First-principles data

compound  space group  case  functional  remark  result
surface-fluorinated bixbyite In2O3(111) (F coverage: 3.4 atoms/nm²)  -  reaction In* + F* + Hacac(g) → In(acac)* + HF(g) at a top In atom (originally bonded to 3 O and 3 F), simulation cell with a 1.78 nm² cross-section parallel to the surface  HSE06-D3(BJ)//r2SCAN+rVV10  not checked against measurements; a state may be metastable  reaction energy of ligand uptake -0.42 eV
gas-phase ligand-exchange reaction GeCl4 + SiH2I2 → GeCl3I + SiH2ClI  -  -  PBE0-D3(BJ)//ωB97X-D3(BJ)  not checked against measurements  298 K activation enthalpy for the singlet channel measured from the separated-reactant asymptote 129.5 kJ/mol
gaseous Mg(SiH3)2  -  -  PBE0-D3(BJ)  -  dipole moment of the molecule, μ 0.01 D; energy of the highest occupied molecular orbital -6.56 eV; theoretical HOMO-LUMO energy gap 5.18 eV; vibrational zero-point energy 124.1 kJ/mol; S° at T = 298 K 350 J/(mol K); harmonic wavenumber of the strongest infrared band 828 cm-1
Al(C2H5)2(acac) adsorbed on Al/Ni-terminated NiAl(110)  -  acac: acetylacetonate  rev-vdW-DF2  -  smallest bond length between C of the adsorbate and Ni of the surface 2.04 Å; smallest bond length between O of the adsorbate and Al of the surface 1.86 Å; smallest bond length between C of the adsorbate and Al of the surface 2.52 Å; maximum Al-C bond length within the adsorbate 1.98 Å; maximum C-C bond length within the adsorbate 1.54 Å; maximum Al-O bond length within the adsorbate 1.89 Å
SiF3(ads) → SiF2(ads) + F(ads) on C54-TiSi2(131) (Si/Ti termination, a < b < c)  -  -  RPBE//rev-vdW-DF2  not checked against measurements  energy change of the surface reaction, each species adsorbed on its own -0.53 eV
Cu2O  Pn-3m  Na_i center, chemical potentials referenced to the elemental phases  HSE  a lower state may be missing; not checked against measurements  formation energy (EF = Eg/2) 0.95 eV; thermodynamically stable charge state at EF = E_VBM + Eg/2 1 e; formation energy in the +1 charge state with the Fermi level at the valence band maximum -0.07 eV; formation energy in the 0 charge state with the Fermi level at the valence band maximum 1.65 eV
transition state of the gas-phase reaction Si(CH3)3(N(CH3)2) + SiF(OH)(OSiH3)2 → Si(CH3)3(OSiF(OSiH3)2) + HN(CH3)2  -  singlet path; second reactant: a molecular model of a silanol beside a fluoride; surface modeled: silica  ωB97X-D3(BJ)  -  length of the Si-N bond being cleaved 1.91 Å; Mayer bond order for the Si-N bond being cleaved 0.74; length of the H-O bond being cleaved 1.67 Å; Mayer bond order for the H-O bond being cleaved 0.11; bond-forming Si···O distance 2.31 Å; MBO of the forming Si–O bond 0.28
amorphous In-Ga-Zn-O (In:Ga:Zn = 5:1:6)  -  In atom (bonded to 5 O; to 6 O without the defect; 2.38 Å from the defect) at an O vacancy (charge +2; the missing O was bonded to 2 In and 1 Zn; nearest metals Zn at 2.1 Å, In at 2.4 Å, In at 2.4 Å, Zn at 3.0 Å and In at 3.3 Å)  LAK on r2SCAN geometries  such values missed their lab check, which had only other elements; a learned potential made the glass; includes a lasting rearrangement of the glass  ¹¹⁵In nuclear quadrupole coupling constant (C_Q) -283 MHz
bare W(110)  -  ZrCl4 adsorbed on a full inhibitor layer of aniline (bound by aniline → C6H6N* + ½ H2; 2.0 per nm²), less one molecule per cell,, 1.48 nm² cell, gas at 10 Pa  transition-state theory on optB88-vdW//r2SCAN+rVV10  not checked against measurements; with estimated vibrations  log10 θeq of the intact molecule at 250 °C, neglecting reactions 0.0
the reaction MoO2I2* → MoOI2* + O* on Mo(111)  -  -  rev-vdW-DF2  this method missed its lab check; it probably has a faster way to split  saddle-point energy with respect to the gaseous reactant -6.67 eV
BPSG with an atomic ratio B:P:Si = 3:2:14 (modeled as Si28B6P4O75)  -  reaction Si-O + HF → Si-F + H-O of one molecule with one Si-O bond, IS, molecule beside a single 1.63 Å bond chosen for low ETS, 4 O around the attacked Si and 2 Si around the leaving O, whose other bond lies at 126° to this one  r2SCAN+rVV10  the glass is a bond-switching model  Bader charge on the attacked Si atom 3.27 e; q_Bader(leaving O) -1.62 e; partial charge (Bader) on the molecule's F -0.79 e; QTAIM charge of the transferred H atom 0.76 e
amorphous In-Ga-Zn oxide (In:Ga:Zn = 2:1:1)  -  O atom (bonded to 1 In, 1 Ga and 1 Zn; 2.77 Å from the defect) at an O vacancy (charge 0; the missing O was bonded to 3 In and 1 Ga; nearest metals In at 1.8 Å, Ga at 1.9 Å, In at 2.6 Å, In at 3.4 Å and In at 3.6 Å)  r²SCAN  not checked against measurements; a learned potential made the glass; with the core hole its sign may differ  initial-state O 1s core-level binding energy shift relative to the O average in the defect-free film -0.40 eV; O 1s binding energy shift in the initial-state approximation, relative to the same atom without the defect -0.12 eV
HNEtMe adsorbed on bare Co(0001)  -  not dissociated, surface concentration 1.19E14 cm-2  r2SCAN+rVV10  -  shortest N_ads–Co_surf bond distance 2.13 Å; largest-magnitude change in C-N bond length on adsorption (signed) 0.031 Å; largest-magnitude change in C-H bond length on adsorption (signed) -0.010 Å
m-HfO2  -  S_O center, charge +1, spin 1/2, on the O site with 3 Hf at a mean 2.08 Å, about C1 symmetry, nucleus: Hf with 6 O at 2.05 to 2.25 Å and 1 S at 2.43 Å, 2.43 Å from the atom with the most spin  PBEsol on HSE06 geometries  this charge is never the stable one  N↑ − N↓ in the atom's Voronoi cell 0.015 electrons
β-Si3N4(0001) with NH2 and NH coverages of 6.0 and 6.0 nm⁻²  -  band of the less bonded N-H stretch of hydrogen-bonded NH2 bonded to Si (one mode per cell) at the reacting site after the step N-H* + Hf(NMe2)4 → N-Hf(NMe2)3* + HNMe2, cell covering 1.5 square nanometres  rev-vdW-DF2  such values missed their lab check in r2SCAN+rVV10; the product may have lower forms  wave number (harmonic) 3467 cm-1
4H-SiC  P63mc  Y on C's site, 4H polytype, quasi-cubic (k) C site, charge +2, 1 unpaired electron, Y relaxed off the site, no free-carrier scattering, 1e20 defects/cm³, averaged over directions  PBEsol (partly with r2SCAN force constants) + T-matrix and Boltzmann transport  the same calculation in r2SCAN missed its lab check on dopants that give free carriers; the defect's scattering is probably a little low; leaves out scattering by the defect's spin or reorientation; from a small supercell, whose images affect the defect strongly  lattice thermal conductivity at room temperature with defect scattering from force-constant changes only 144 W/(m·K)